Relaxed structures from a DFT study of Mo on Ag's site at the 1/2⟨110⟩ edge dislocation in Ag (Fm-3m)

They can include metastable forms and reference structures, such as a clean host or a free molecule. Learned potentials proposed many of the starting structures, and made any amorphous part.

The defect in the dipole's cell (Ag743Mo), relaxed in PBEsol with the first 496 atoms held:
744
Lattice="44.7243 0 0 0.0742 28.0606 2.4825 0 0 9.93" pbc="T T T"
Ag 2.851 1.278 0.74
Ag 17.828 1.309 0.727
Ag 5.831 1.37 0.713
Ag 8.823 1.406 0.7
Ag 11.834 1.407 0.698
Ag 14.84 1.382 0.706
Ag 26.768 0.944 0.816
Ag 29.738 0.881 0.825
Ag 32.713 0.858 0.827
Ag 35.686 0.871 0.828
Ag 38.652 0.923 0.821
Ag 41.619 1.02 0.801
Ag 23.794 1.052 0.793
Ag 44.594 1.149 0.772
Ag 20.813 1.187 0.76
Ag 2.205 8.219 0.763
Ag 18.615 8.267 0.823
Ag 4.942 8.344 0.886
Ag 15.89 8.344 0.969
Ag 7.666 8.354 1.034
Ag 10.408 8.318 1.119
Ag 13.159 8.323 1.093
Ag 7.291 3.689 1.427
Ag 10.323 3.689 1.405
Ag 13.361 3.683 1.412
Ag 16.388 3.652 1.448
Ag 22.384 3.413 1.539
Ag 1.283 3.509 1.516
Ag 19.396 3.549 1.497
Ag 4.277 3.631 1.471
Ag 28.304 3.215 1.581
Ag 31.247 3.175 1.585
Ag 34.188 3.17 1.587
Ag 37.128 3.201 1.586
Ag 25.353 3.294 1.567
Ag 40.073 3.27 1.574
Ag 43.03 3.377 1.551
Ag 42.62 10.367 1.566
Ag 0.684 10.513 1.605
Ag 3.462 10.659 1.667
Ag 6.243 10.733 1.748
Ag 17.342 10.686 1.708
Ag 42.49 17.479 1.653
Ag 0.55 17.631 1.697
Ag 3.353 17.748 1.724
Ag 6.171 17.817 1.743
Ag 14.646 17.824 1.748
Ag 17.464 17.769 1.726
Ag 9.02 10.729 1.817
Ag 11.79 10.718 1.832
Ag 14.562 10.723 1.789
Ag 8.997 17.844 1.758
Ag 11.822 17.844 1.761
Ag 8.808 5.973 2.09
Ag 11.844 5.965 2.076
Ag 14.892 5.957 2.115
Ag 17.975 5.896 2.209
Ag 5.738 5.956 2.161
Ag 41.464 5.625 2.344
Ag 44.409 5.737 2.311
Ag 21.005 5.773 2.288
Ag 2.676 5.865 2.253
Ag 38.542 5.545 2.361
Ag 43.964 12.809 2.443
Ag 7.437 27.154 2.445
Ag 10.408 27.176 2.444
Ag 13.383 27.163 2.445
Ag 2.026 12.96 2.481
Ag 4.818 13.067 2.527
Ag 40.976 19.775 2.482
Ag 40.269 26.726 2.541
Ag 25.29 26.754 2.535
Ag 43.249 26.849 2.509
Ag 22.306 26.885 2.501
Ag 1.503 26.981 2.479
Ag 19.326 27.015 2.471
Ag 4.472 27.089 2.455
Ag 16.354 27.112 2.452
Ag 7.614 13.105 2.576
Ag 10.404 13.104 2.605
Ag 13.193 13.098 2.594
Ag 15.985 13.076 2.55
Ag 43.745 19.926 2.555
Ag 1.839 20.052 2.575
Ag 4.688 20.14 2.578
Ag 18.983 20.08 2.573
Ag 7.549 20.188 2.581
Ag 10.413 20.203 2.584
Ag 13.275 20.193 2.583
Ag 16.134 20.155 2.579
Ag 31.277 26.631 2.572
Ag 34.289 26.625 2.573
Ag 37.287 26.649 2.564
Ag 28.276 26.666 2.561
Ag 1.36 1.215 3.238
Ag 4.34 1.331 3.207
Ag 19.32 1.252 3.226
Ag 7.325 1.394 3.187
Ag 10.328 1.41 3.181
Ag 13.339 1.399 3.183
Ag 16.335 1.353 3.197
Ag 39.893 7.911 3.177
Ag 42.737 8.008 3.181
Ag 0.821 8.142 3.21
Ag 28.253 0.907 3.305
Ag 31.225 0.865 3.309
Ag 34.2 0.86 3.31
Ag 37.169 0.891 3.308
Ag 25.282 0.993 3.289
Ag 40.134 0.966 3.295
Ag 22.304 1.118 3.26
Ag 43.105 1.082 3.269
Ag 19.987 8.192 3.252
Ag 3.578 8.291 3.299
Ag 42.539 15.107 3.282
Ag 0.601 15.26 3.319
Ag 17.251 8.322 3.375
Ag 6.304 8.363 3.445
Ag 3.395 15.386 3.351
Ag 17.415 15.407 3.36
Ag 6.198 15.457 3.383
Ag 9.004 15.478 3.409
Ag 11.808 15.476 3.415
Ag 14.612 15.46 3.395
Ag 0.195 22.325 3.434
Ag 3.134 22.431 3.405
Ag 20.63 22.358 3.43
Ag 6.052 22.502 3.391
Ag 8.961 22.537 3.387
Ag 11.866 22.54 3.388
Ag 14.774 22.515 3.392
Ag 17.692 22.455 3.404
Ag 14.527 8.338 3.522
Ag 41.941 22.197 3.485
Ag 9.034 8.334 3.572
Ag 11.785 8.315 3.603
Ag 5.781 3.67 3.93
Ag 8.806 3.692 3.894
Ag 11.843 3.686 3.887
Ag 14.876 3.675 3.91
Ag 23.871 3.349 4.037
Ag 41.549 3.32 4.047
Ag 44.516 3.442 4.017
Ag 20.892 3.481 4.002
Ag 2.778 3.575 3.977
Ag 17.894 3.609 3.955
Ag 41.218 10.309 4.035
Ag 26.83 3.249 4.058
Ag 29.776 3.19 4.066
Ag 32.718 3.168 4.068
Ag 35.658 3.181 4.069
Ag 38.599 3.23 4.064
Ag 44.016 10.436 4.065
Ag 2.073 10.59 4.115
Ag 18.733 10.634 4.151
Ag 4.852 10.708 4.189
Ag 15.952 10.715 4.233
Ag 43.88 17.557 4.16
Ag 1.949 17.695 4.195
Ag 4.76 17.789 4.216
Ag 7.584 17.835 4.234
Ag 10.41 17.846 4.244
Ag 13.234 17.837 4.239
Ag 16.056 17.802 4.22
Ag 22.225 24.591 4.223
Ag 43.327 24.556 4.23
Ag 1.575 24.684 4.197
Ag 19.252 24.716 4.192
Ag 4.529 24.784 4.176
Ag 7.472 24.844 4.168
Ag 16.298 24.805 4.175
Ag 10.412 24.866 4.168
Ag 13.353 24.854 4.169
Ag 7.633 10.738 4.27
Ag 10.406 10.721 4.314
Ag 13.175 10.72 4.3
Ag 37.328 24.352 4.319
Ag 40.337 24.427 4.273
Ag 16.433 5.937 4.64
Ag 7.278 5.972 4.6
Ag 10.327 5.968 4.559
Ag 13.363 5.963 4.571
Ag 19.499 5.839 4.736
Ag 4.199 5.92 4.693
Ag 37.086 5.52 4.848
Ag 40.001 5.581 4.837
Ag 22.495 5.708 4.795
Ag 42.932 5.678 4.812
Ag 1.173 5.801 4.769
Ag 42.57 12.736 4.909
Ag 0.633 12.886 4.944
Ag 2.988 27.04 4.948
Ag 5.954 27.127 4.931
Ag 14.869 27.143 4.93
Ag 17.839 27.069 4.942
Ag 8.922 27.17 4.926
Ag 11.896 27.174 4.927
Ag 3.421 13.022 4.986
Ag 17.383 13.045 5.007
Ag 6.216 13.094 5.035
Ag 42.354 19.851 5.01
Ag 26.782 26.703 5.033
Ag 38.779 26.68 5.037
Ag 23.798 26.817 5.001
Ag 41.759 26.784 5.008
Ag 44.739 26.916 4.976
Ag 20.815 26.952 4.968
Ag 9.01 13.107 5.078
Ag 11.798 13.101 5.087
Ag 14.588 13.092 5.058
Ag 0.425 19.994 5.052
Ag 3.261 20.101 5.06
Ag 17.561 20.123 5.059
Ag 6.118 20.168 5.062
Ag 8.981 20.199 5.065
Ag 11.844 20.201 5.067
Ag 14.705 20.178 5.064
Ag 29.774 26.643 5.051
Ag 32.783 26.625 5.056
Ag 35.791 26.632 5.053
Ag 44.594 1.149 5.736
Ag 20.813 1.187 5.725
Ag 2.851 1.278 5.705
Ag 17.828 1.309 5.692
Ag 5.831 1.37 5.678
Ag 8.823 1.406 5.665
Ag 11.834 1.407 5.663
Ag 14.84 1.382 5.671
Ag 41.318 7.954 5.66
Ag 44.147 8.07 5.673
Ag 2.206 8.219 5.728
Ag 26.768 0.944 5.781
Ag 29.738 0.881 5.79
Ag 32.713 0.858 5.792
Ag 35.686 0.87 5.793
Ag 38.651 0.923 5.786
Ag 41.619 1.02 5.766
Ag 23.794 1.052 5.758
Ag 18.615 8.267 5.788
Ag 43.932 15.184 5.784
Ag 1.997 15.329 5.818
Ag 4.796 15.429 5.849
Ag 4.942 8.344 5.851
Ag 15.89 8.344 5.934
Ag 16.013 15.44 5.86
Ag 7.601 15.472 5.88
Ag 10.407 15.479 5.898
Ag 13.21 15.471 5.89
Ag 43.437 22.262 5.939
Ag 1.668 22.382 5.9
Ag 19.157 22.411 5.897
Ag 4.594 22.471 5.879
Ag 7.507 22.523 5.871
Ag 10.414 22.542 5.87
Ag 13.32 22.531 5.872
Ag 16.231 22.489 5.879
Ag 7.666 8.354 5.999
Ag 40.428 22.137 6.005
Ag 10.408 8.318 6.084
Ag 13.159 8.323 6.058
Ag 4.277 3.631 6.436
Ag 7.291 3.689 6.392
Ag 10.324 3.689 6.37
Ag 13.361 3.683 6.378
Ag 16.388 3.652 6.413
Ag 28.304 3.215 6.546
Ag 25.353 3.294 6.532
Ag 40.073 3.27 6.54
Ag 22.384 3.413 6.504
Ag 43.03 3.377 6.516
Ag 1.283 3.509 6.481
Ag 19.396 3.549 6.462
Ag 42.62 10.367 6.531
Ag 31.247 3.175 6.55
Ag 34.188 3.17 6.552
Ag 37.128 3.201 6.55
Ag 0.684 10.512 6.57
Ag 3.462 10.659 6.632
Ag 42.49 17.479 6.618
Ag 8.942 24.859 6.65
Ag 6.243 10.733 6.713
Ag 17.343 10.687 6.673
Ag 0.55 17.631 6.662
Ag 3.353 17.748 6.689
Ag 6.171 17.817 6.708
Ag 8.997 17.844 6.723
Ag 11.822 17.844 6.725
Ag 14.646 17.824 6.713
Ag 17.464 17.769 6.691
Ag 41.834 24.489 6.733
Ag 0.092 24.622 6.695
Ag 3.054 24.738 6.667
Ag 20.736 24.657 6.689
Ag 6.001 24.819 6.653
Ag 14.825 24.834 6.654
Ag 17.773 24.765 6.664
Ag 11.883 24.864 6.651
Ag 9.02 10.73 6.781
Ag 11.79 10.718 6.797
Ag 14.563 10.723 6.754
Ag 38.835 24.379 6.779
Ag 11.843 5.965 7.041
Ag 5.738 5.956 7.126
Ag 8.807 5.973 7.055
Ag 14.893 5.957 7.08
Ag 2.676 5.865 7.218
Ag 17.974 5.896 7.174
Ag 38.542 5.546 7.326
Ag 41.464 5.625 7.309
Ag 44.409 5.737 7.276
Ag 21.005 5.773 7.252
Ag 43.964 12.809 7.408
Ag 2.026 12.96 7.446
Ag 40.976 19.775 7.447
Ag 1.503 26.981 7.444
Ag 19.326 27.015 7.436
Ag 4.472 27.089 7.42
Ag 16.354 27.112 7.416
Ag 7.437 27.154 7.41
Ag 10.408 27.176 7.409
Ag 13.383 27.163 7.411
Ag 4.818 13.067 7.492
Ag 7.614 13.105 7.541
Ag 15.985 13.076 7.515
Ag 43.745 19.926 7.52
Ag 1.839 20.052 7.54
Ag 4.688 20.14 7.543
Ag 18.983 20.08 7.538
Ag 7.549 20.188 7.546
Ag 10.413 20.203 7.549
Ag 13.275 20.193 7.548
Ag 16.134 20.155 7.544
Ag 31.277 26.631 7.537
Ag 34.289 26.625 7.538
Ag 37.287 26.649 7.529
Ag 28.276 26.666 7.526
Ag 40.269 26.726 7.506
Ag 25.29 26.754 7.5
Ag 43.249 26.849 7.474
Ag 22.306 26.885 7.466
Ag 10.404 13.104 7.57
Ag 13.192 13.098 7.559
Ag 10.327 1.41 8.146
Ag 13.339 1.398 8.148
Ag 39.893 7.911 8.141
Ag 42.737 8.008 8.146
Ag 22.304 1.118 8.225
Ag 43.105 1.082 8.234
Ag 1.36 1.215 8.203
Ag 4.34 1.331 8.172
Ag 19.32 1.252 8.191
Ag 7.325 1.394 8.152
Ag 16.335 1.353 8.162
Ag 0.821 8.142 8.175
Ag 19.987 8.192 8.217
Ag 42.539 15.107 8.247
Ag 28.253 0.907 8.27
Ag 31.225 0.865 8.274
Ag 34.2 0.86 8.275
Ag 37.169 0.891 8.273
Ag 25.282 0.993 8.254
Ag 40.134 0.966 8.26
Ag 3.578 8.291 8.264
Ag 17.251 8.322 8.34
Ag 0.601 15.26 8.284
Ag 3.395 15.386 8.316
Ag 17.414 15.407 8.325
Ag 6.198 15.457 8.348
Ag 6.304 8.363 8.41
Ag 9.004 15.478 8.374
Ag 11.808 15.476 8.38
Ag 14.612 15.46 8.36
Ag 41.941 22.198 8.45
Ag 0.196 22.325 8.399
Ag 3.134 22.43 8.37
Ag 20.63 22.358 8.395
Ag 6.052 22.502 8.356
Ag 8.961 22.537 8.352
Ag 11.866 22.54 8.353
Ag 14.774 22.515 8.357
Ag 17.692 22.455 8.369
Ag 9.034 8.333 8.537
Ag 14.527 8.338 8.487
Ag 11.785 8.315 8.568
Ag 2.778 3.575 8.942
Ag 17.894 3.609 8.92
Ag 5.782 3.67 8.895
Ag 8.805 3.692 8.86
Ag 11.843 3.686 8.852
Ag 14.877 3.675 8.874
Ag 26.83 3.249 9.023
Ag 29.776 3.19 9.031
Ag 32.718 3.168 9.033
Ag 35.658 3.181 9.034
Ag 38.599 3.23 9.029
Ag 23.871 3.349 9.002
Ag 41.55 3.319 9.012
Ag 44.516 3.442 8.982
Ag 20.893 3.481 8.967
Ag 41.218 10.309 9
Ag 44.016 10.436 9.03
Ag 2.073 10.59 9.08
Ag 18.732 10.634 9.116
Ag 43.88 17.557 9.124
Ag 4.529 24.783 9.141
Ag 7.472 24.844 9.133
Ag 16.298 24.805 9.14
Ag 10.413 24.866 9.133
Ag 13.353 24.854 9.134
Ag 4.852 10.708 9.154
Ag 7.633 10.737 9.235
Ag 15.952 10.715 9.198
Ag 1.949 17.695 9.159
Ag 4.761 17.789 9.18
Ag 7.584 17.835 9.198
Ag 10.41 17.847 9.208
Ag 13.234 17.837 9.203
Ag 16.056 17.802 9.184
Ag 40.337 24.427 9.238
Ag 22.225 24.591 9.188
Ag 43.327 24.556 9.195
Ag 1.575 24.684 9.162
Ag 19.252 24.716 9.157
Ag 10.405 10.721 9.279
Ag 13.175 10.721 9.265
Ag 37.328 24.352 9.284
Ag 10.328 5.968 9.524
Ag 13.363 5.963 9.535
Ag 16.434 5.937 9.606
Ag 7.278 5.973 9.566
Ag 1.173 5.801 9.734
Ag 19.5 5.839 9.701
Ag 4.199 5.92 9.658
Ag 37.086 5.52 9.813
Ag 40.001 5.581 9.802
Ag 22.495 5.708 9.76
Ag 42.932 5.678 9.777
Ag 42.57 12.736 9.874
Ag 0.633 12.886 9.909
Ag 44.739 26.916 9.94
Ag 2.988 27.04 9.912
Ag 20.815 26.952 9.932
Ag 5.954 27.127 9.895
Ag 14.869 27.143 9.894
Ag 17.839 27.069 9.906
Ag 8.921 27.17 9.89
Ag 11.896 27.174 9.892
Ag 3.421 13.022 9.951
Ag 17.383 13.045 9.972
Ag 6.216 13.094 10
Ag 9.01 13.106 10.043
Ag 14.588 13.092 10.023
Ag 42.354 19.851 9.974
Ag 0.425 19.994 10.016
Ag 3.261 20.101 10.024
Ag 17.561 20.123 10.023
Ag 6.118 20.168 10.026
Ag 8.981 20.199 10.029
Ag 11.844 20.201 10.031
Ag 14.705 20.178 10.028
Ag 29.774 26.643 10.015
Ag 32.783 26.625 10.02
Ag 35.791 26.632 10.017
Ag 26.782 26.703 9.997
Ag 38.779 26.68 10.001
Ag 23.798 26.817 9.965
Ag 41.759 26.784 9.972
Ag 11.798 13.101 10.052
Ag 41.318 7.954 10.625
Ag 44.147 8.07 10.638
Ag 43.932 15.184 10.748
Ag 1.997 15.329 10.782
Ag 4.796 15.429 10.813
Ag 16.014 15.439 10.824
Ag 7.601 15.472 10.844
Ag 4.595 22.471 10.843
Ag 7.507 22.523 10.835
Ag 10.414 22.542 10.834
Ag 13.32 22.531 10.836
Ag 16.231 22.489 10.843
Ag 10.406 15.479 10.862
Ag 13.21 15.471 10.854
Ag 43.437 22.262 10.903
Ag 1.668 22.382 10.864
Ag 19.158 22.411 10.861
Ag 40.428 22.137 10.969
Ag 3.054 24.739 11.631
Ag 6.002 24.819 11.617
Ag 14.825 24.834 11.618
Ag 17.773 24.765 11.628
Ag 8.943 24.859 11.614
Ag 11.883 24.864 11.615
Ag 38.835 24.379 11.743
Ag 41.834 24.489 11.697
Ag 0.092 24.622 11.659
Ag 20.736 24.657 11.653
Ag 21.37 8.112 0.733
Ag 28.518 10.23 1.527
Ag 31.338 10.202 1.512
Ag 34.165 10.188 1.51
Ag 36.991 10.205 1.525
Ag 39.813 10.262 1.541
Ag 25.702 10.289 1.551
Ag 22.902 10.406 1.587
Ag 20.121 10.562 1.634
Ag 39.711 17.345 1.583
Ag 25.837 17.371 1.587
Ag 23.057 17.514 1.652
Ag 20.27 17.664 1.696
Ag 30.028 19.691 2.21
Ag 32.773 19.715 2.153
Ag 35.52 19.69 2.206
Ag 23.972 5.649 2.331
Ag 29.959 12.592 2.337
Ag 32.766 12.553 2.34
Ag 35.566 12.558 2.35
Ag 38.245 19.673 2.345
Ag 29.819 5.513 2.362
Ag 32.725 5.495 2.365
Ag 35.633 5.502 2.366
Ag 26.906 5.565 2.353
Ag 27.152 12.609 2.387
Ag 38.373 12.588 2.379
Ag 24.357 12.707 2.422
Ag 41.174 12.672 2.411
Ag 27.303 19.693 2.351
Ag 21.567 12.853 2.458
Ag 18.778 12.995 2.501
Ag 24.573 19.806 2.481
Ag 21.804 19.959 2.551
Ag 31.369 14.939 3.142
Ag 34.16 14.929 3.147
Ag 31.307 7.841 3.169
Ag 34.171 7.831 3.169
Ag 25.595 7.932 3.178
Ag 28.448 7.872 3.172
Ag 37.033 7.855 3.175
Ag 22.769 8.043 3.196
Ag 36.951 14.932 3.191
Ag 25.791 15.013 3.236
Ag 28.592 14.952 3.176
Ag 39.748 14.985 3.237
Ag 23.002 15.145 3.289
Ag 20.213 15.297 3.324
Ag 23.609 22.229 3.481
Ag 26.653 22.119 3.567
Ag 38.895 22.091 3.57
Ag 29.736 22.067 3.656
Ag 32.778 22.069 3.681
Ag 35.818 22.059 3.654
Ag 32.771 17.314 3.926
Ag 27.109 10.25 4.021
Ag 29.928 10.21 3.999
Ag 32.751 10.189 3.991
Ag 35.576 10.195 3.999
Ag 38.403 10.229 4.015
Ag 24.302 10.343 4.05
Ag 27.224 17.329 4.033
Ag 30.001 17.314 3.965
Ag 35.543 17.3 3.951
Ag 38.322 17.309 4.024
Ag 21.511 10.483 4.09
Ag 24.444 17.437 4.104
Ag 41.102 17.404 4.103
Ag 21.663 17.594 4.159
Ag 18.868 17.722 4.194
Ag 31.26 24.349 4.345
Ag 34.3 24.344 4.348
Ag 28.232 24.369 4.315
Ag 25.217 24.457 4.269
Ag 34.149 19.708 4.646
Ag 31.398 19.715 4.652
Ag 28.364 5.533 4.84
Ag 31.273 5.498 4.845
Ag 34.178 5.493 4.85
Ag 25.442 5.601 4.828
Ag 28.557 12.588 4.843
Ag 31.359 12.565 4.818
Ag 34.162 12.556 4.824
Ag 36.969 12.568 4.846
Ag 28.664 19.687 4.761
Ag 36.886 19.673 4.753
Ag 39.774 12.623 4.878
Ag 25.755 12.652 4.887
Ag 22.96 12.776 4.923
Ag 25.94 19.737 4.903
Ag 39.609 19.71 4.901
Ag 20.174 12.929 4.961
Ag 23.194 19.885 5.009
Ag 20.398 20.025 5.047
Ag 32.768 14.931 5.633
Ag 35.552 14.927 5.65
Ag 29.877 7.847 5.653
Ag 32.738 7.833 5.651
Ag 35.601 7.842 5.654
Ag 27.02 7.896 5.657
Ag 38.464 7.877 5.658
Ag 24.178 7.984 5.667
Ag 21.371 8.112 5.698
Ag 29.979 14.938 5.652
Ag 27.184 14.972 5.698
Ag 38.351 14.95 5.695
Ag 41.145 15.039 5.744
Ag 24.397 15.072 5.749
Ag 21.607 15.223 5.788
Ag 18.815 15.359 5.825
Ag 22.112 22.297 5.934
Ag 25.125 22.165 6.003
Ag 28.198 22.086 6.098
Ag 37.353 22.067 6.101
Ag 31.258 22.069 6.156
Ag 34.29 22.06 6.156
Ag 31.387 17.309 6.422
Ag 34.156 17.307 6.412
Ag 28.517 10.223 6.49
Ag 31.339 10.196 6.474
Ag 34.164 10.189 6.478
Ag 36.99 10.206 6.488
Ag 25.703 10.289 6.519
Ag 39.812 10.262 6.508
Ag 22.904 10.407 6.549
Ag 28.614 17.307 6.48
Ag 36.932 17.296 6.466
Ag 39.713 17.345 6.548
Ag 20.122 10.562 6.601
Ag 25.833 17.372 6.551
Ag 23.054 17.515 6.617
Ag 20.268 17.664 6.661
Ag 23.72 24.52 6.726
Ag 32.779 24.346 6.833
Ag 35.814 24.34 6.819
Ag 26.722 24.404 6.775
Ag 29.744 24.352 6.819
Ag 32.774 19.717 7.119
Ag 30.029 19.692 7.178
Ag 35.52 19.688 7.172
Ag 29.819 5.511 7.328
Ag 32.724 5.493 7.33
Ag 35.633 5.502 7.331
Ag 26.906 5.563 7.318
Ag 23.972 5.65 7.295
Ag 27.156 12.611 7.349
Ag 29.958 12.565 7.309
Ag 32.759 12.557 7.301
Ag 35.565 12.558 7.315
Ag 38.372 12.588 7.345
Ag 27.303 19.698 7.316
Ag 38.247 19.675 7.31
Ag 24.356 12.707 7.386
Ag 41.174 12.673 7.376
Ag 21.567 12.853 7.425
Ag 24.574 19.804 7.448
Ag 18.779 12.996 7.465
Ag 21.802 19.96 7.517
Ag 31.307 7.841 8.133
Ag 34.171 7.829 8.135
Ag 25.594 7.93 8.144
Ag 28.448 7.871 8.137
Ag 37.033 7.856 8.139
Ag 31.366 14.929 8.134
Ag 34.159 14.928 8.124
Ag 22.769 8.044 8.16
Ag 28.587 14.943 8.169
Ag 36.951 14.932 8.15
Ag 25.789 15.013 8.212
Ag 39.747 14.985 8.203
Ag 23.001 15.145 8.25
Ag 20.213 15.297 8.29
Ag 23.61 22.23 8.444
Ag 26.654 22.119 8.533
Ag 38.896 22.092 8.535
Ag 29.735 22.065 8.619
Ag 32.777 22.068 8.646
Ag 35.816 22.059 8.619
Ag 30 17.284 8.939
Ag 32.774 17.318 8.887
Ag 35.542 17.299 8.915
Ag 29.928 10.211 8.965
Ag 32.75 10.191 8.956
Ag 35.576 10.194 8.964
Ag 38.401 10.229 8.98
Ag 24.302 10.342 9.016
Ag 27.11 10.251 8.987
Ag 27.218 17.334 8.993
Ag 38.322 17.309 8.989
Ag 21.512 10.484 9.055
Ag 24.442 17.438 9.072
Ag 41.103 17.404 9.068
Ag 21.662 17.594 9.123
Ag 18.867 17.723 9.16
Ag 25.217 24.457 9.234
Ag 31.259 24.346 9.312
Ag 34.299 24.342 9.314
Ag 28.232 24.366 9.282
Ag 31.398 19.707 9.615
Ag 34.15 19.71 9.614
Ag 28.665 19.679 9.722
Ag 36.886 19.673 9.716
Ag 28.364 5.534 9.806
Ag 31.273 5.5 9.811
Ag 34.178 5.494 9.815
Ag 25.443 5.601 9.793
Ag 28.563 12.604 9.815
Ag 31.354 12.58 9.79
Ag 34.159 12.555 9.788
Ag 36.966 12.568 9.812
Ag 39.772 12.623 9.843
Ag 25.758 12.652 9.851
Ag 22.964 12.776 9.888
Ag 20.175 12.93 9.926
Ag 25.941 19.741 9.872
Ag 39.609 19.71 9.867
Ag 23.193 19.887 9.971
Ag 20.398 20.025 10.013
Ag 32.737 7.836 10.616
Ag 35.602 7.839 10.62
Ag 27.021 7.899 10.622
Ag 29.877 7.854 10.617
Ag 38.465 7.877 10.623
Ag 24.177 7.982 10.632
Mo 29.98 14.937 10.617
Ag 32.76 14.93 10.596
Ag 35.564 14.926 10.614
Ag 38.356 14.95 10.661
Ag 27.194 14.971 10.663
Ag 41.149 15.039 10.708
Ag 24.386 15.073 10.713
Ag 21.602 15.224 10.755
Ag 18.811 15.36 10.789
Ag 22.111 22.297 10.898
Ag 25.119 22.169 10.967
Ag 28.201 22.077 11.064
Ag 31.258 22.062 11.122
Ag 34.296 22.065 11.123
Ag 37.354 22.066 11.064
Ag 28.618 17.293 11.437
Ag 31.381 17.292 11.382
Ag 34.153 17.307 11.378
Ag 36.928 17.295 11.43
Ag 26.724 24.399 11.738
Ag 23.717 24.523 11.692
Ag 29.744 24.35 11.783
Ag 32.777 24.343 11.797
Ag 35.818 24.344 11.784
